| compound | symmetry | system | method | remark | result |
|---|---|---|---|---|---|
| Ca2LaZn3 | P4/mmm | (101) surface, 10.3 Å film | HSE06 hybrid DFT | - | work function 3.00 eV |
| FrCuO | Cmcm | (100) surface, 9.1 Å film | HSE06 hybrid DFT | - | average nearest-neighbor distance 2.254 Å; slab thickness between the outermost nuclei 6.046 Å; closest atom–atom distance 1.823 Å |
| Ag2Ga2SSe3 | #5 | - | r2SCAN meta-GGA | - | lattice parameter along the a axis 12.29 Å; b 6.015 Å; cell parameter along the c axis 5.884 Å |
| Zn8Se4TeS3 | #160 | - | Stillinger-Weber (force field) | - | elastic stiffness coefficient c44 33.13 GPa; highest zone-center phonon frequency of the computed cell 431.4 cm⁻¹; mixing energy relative to Zn2SeTe and Zn2SeS in the R3m structure 12.69 meV per atom; Poisson's ratio (Hill) 0.313; polycrystalline longitudinal sound velocity 4.977 km s⁻¹; speed of sound (shear waves, polycrystal) 2.595 km s⁻¹ |
| Nb4SnC2S(11-20) slab | #187 | slab thickness = 4.9 Å | HSE06 hybrid DFT | - | work function 3.81 eV |
| ZrCuSn | P-6m2 | - | DFT-LDA | - | near-Fermi-level density of states (DOS, window half-width ≈ 0.2 eV) 0.463 states/eV per atom |
| Zr6CuGa2 | #157 | Sn substituting for Ga (SnGa), site fraction 1/12 | optB86b-vdW | - | near-Fermi-level density of states (DOS, window half-width ≈ 0.4 eV) 1.147 states/eV per atom |
| hP12-WB2 | P63/mmc | Ta substituting for W, 1 in 16 | HISS | - | near-Fermi-level density of states (DOS, window half-width ≈ 0.4 eV) 0.206 states/eV per atom |
| Ca3Cu4Si2(010) slab | #12 | slab thickness = 4.0 Å | r2SCAN meta-GGA | - | average nearest-neighbor distance 2.473 Å; slab thickness between the outermost nuclei 2.589 Å; closest atom–atom distance 2.326 Å |
| Ti6Ni7Al16 | #225 | neutral antisite Ni on the Ti sublattice (NiTi), pure-element reservoirs, 29-atom supercell | r2SCAN meta-GGA | - | E_f 1.16 eV |
| TiV2Mn | Immm | - | DFT (PBEsol) | - | near-Fermi-level density of states (DOS, window half-width ≈ 0.2 eV) 1.036 states/eV per atom; avg. Fermi velocity vF 3.056 10⁵ m/s; Hill shear modulus 54.04 GPa; Hill-averaged Young's modulus 148.5 GPa; Poisson's ratio (Hill) 0.374; polycrystalline longitudinal sound velocity 6.366 km s⁻¹ |
| MoPt2SiGe2(010) slab | #26 | slab thickness = 9.3 Å | HISS | - | near-Fermi-level density of states (DOS, window half-width ≈ 0.2 eV) 0.308 states/eV per atom |
| Ga8As5Sb3 | Pmm2 | Ge substituting for As (site 1 of 4), 1 in 10 | DFT (PBEsol) | - | substitutional energy 0.81 eV |
| MgPb2S3 | P-3m1 | (11-20) surface, 12.0 Å film | HSE06 hybrid DFT | doubtful: the cells may differ in a second way, such as a distortion that only some of them made, so their differences needn't come from the stated change | surface energy per unit area 0.29 J/m² |
| Ti7TaC4 | #160 | neutral N interstitial (N_i), simulation box of 24 atoms | r2SCAN+SOC | - | near-Fermi-level density of states (DOS, window half-width ≈ 0.4 eV) 0.471 states/eV per atom |
| gamma-GaSe | R3m | Zr substituting for Ga (site 1 of 2), 1 in 14 | HSE06+D3(BJ) | - | theoretical E_LUMO − E_HOMO 0.759 eV; total magnetic moment per cell 1 μ_B; largest local spin magnetic moment μ_spin 0.589 μ_B |